Simulation summary

| Compound | Symmetry | System | Method | Remark | Result |
|---|---|---|---|---|---|
| TaV2N3 | P-6m2 | - | r²SCAN | doubtful | mean density of states in a window of roughly ±0.2 eV centred on E_F 0.089 states/eV per atom |
| AgRuTiW | P4mm, tetragonal | - | GGA-PBEsol | - | mean density of states in a window of roughly ±0.2 eV centred on E_F 0.556 states/eV per atom; average v_F 3.432 10⁵ m/s; modulus of rigidity (Hill average) 69.85 GPa; Hill Young's modulus E_H 185.9 GPa; elastic constant C11 303.6 GPa; elastic constant C12 151.6 GPa |
| L12 Cu3Pt | - | P = 4.5 GPa | r²SCAN+rVV10 | doubtful | mean density of states in a window of roughly ±0.2 eV centred on E_F 0.424 states/eV per atom; average v_F 5.588 10⁵ m/s |
| Hf2MoTiN4 | I4/mmm | - | GGA-PBEsol | - | mean density of states in a window of roughly ±0.2 eV centred on E_F 0.564 states/eV per atom; modulus of rigidity (Hill average) 154.0 GPa; Hill Young's modulus E_H 394.7 GPa; elastic constant C11 619.7 GPa; elastic constant C12 148.0 GPa; elastic constant C13 124.7 GPa |
| beta-MgPd3 | - | - | GGA-PBEsol | - | mean density of states in a window of roughly ±0.2 eV centred on E_F 1.000 states/eV per atom; modulus of rigidity (Hill average) 48.01 GPa; Hill Young's modulus E_H 130.3 GPa; elastic constant C11 184.3 GPa; elastic constant C12 135.7 GPa; elastic constant C44 75.55 GPa |
| MoN4Zr3 | P-6m2, hexagonal | - | r²SCAN | - | mean density of states in a window of roughly ±0.2 eV centred on E_F 0.501 states/eV per atom; modulus of rigidity (Hill average) 126.9 GPa; Hill Young's modulus E_H 329.6 GPa; elastic constant C11 463.8 GPa; elastic constant C12 172.5 GPa; elastic constant C13 174.7 GPa |
| Cu2MoRu | P4/mmm, tetragonal | - | r²SCAN | - | mean density of states in a window of roughly ±0.2 eV centred on E_F 0.711 states/eV per atom; average v_F 3.612 10⁵ m/s; modulus of rigidity (Hill average) 73.02 GPa; Hill Young's modulus E_H 197.8 GPa; elastic constant C11 325.8 GPa; elastic constant C12 211.5 GPa |
| β-Sn | I41/amd, tetragonal | biaxial ε_∥ = -1%, (001) plane | GGA-PBE | - | mean density of states in a window of roughly ±0.2 eV centred on E_F 0.455 states/eV per atom; average v_F 12.97 10⁵ m/s |
| AlN2W | P3m1, trigonal | - | GGA-PBEsol | - | mean density of states in a window of roughly ±0.2 eV centred on E_F 0.663 states/eV per atom; average v_F 2.471 10⁵ m/s; modulus of rigidity (Hill average) 102.0 GPa; Hill Young's modulus E_H 269.6 GPa; elastic constant C11 384.7 GPa; elastic constant C12 159.2 GPa |
| GeSiV | P4/nmm, tetragonal | - | r²SCAN | - | mean density of states in a window of roughly ±0.2 eV centred on E_F 0.396 states/eV per atom; modulus of rigidity (Hill average) 121.1 GPa; Hill Young's modulus E_H 290.3 GPa; elastic constant C11 239.0 GPa; elastic constant C12 153.7 GPa; elastic constant C13 81.45 GPa |
| C2TaV | P-3m1, trigonal | - | r²SCAN | - | mean density of states in a window of roughly ±0.2 eV centred on E_F 0.507 states/eV per atom; average v_F 3.602 10⁵ m/s; modulus of rigidity (Hill average) 185.3 GPa; Hill Young's modulus E_H 459.8 GPa; elastic constant C11 523.5 GPa; elastic constant C12 111.6 GPa |
| HfTaNb2N4 | P-6m2 | - | r²SCAN | - | mean density of states in a window of roughly ±0.2 eV centred on E_F 0.189 states/eV per atom; modulus of rigidity (Hill average) 200.6 GPa; Hill Young's modulus E_H 498.5 GPa; elastic constant C11 610.1 GPa; elastic constant C12 202.8 GPa; elastic constant C13 155.1 GPa |